DFT results

indium substituting for aluminum near the interface of amorphous Al₂O₃ on amorphous InGaZnO₄, 0.2 Å from interface 1 in a-InGaZnO₄, coordinated by 5 O
functional: TASK
remark: one site in one model; the same calculation in HSE06 missed its lab check
thermodynamic charge-state transition energy (+2/0) measured from the valence band top of amorphous InGaZnO₄: 0.07 eV